Calculated properties

- ordered Sr0.2Ca0.8Au (P4/mmm): r²SCAN color coordinate L* 69, a* 20, b* -2, colour coordinate C* (CIELAB) 20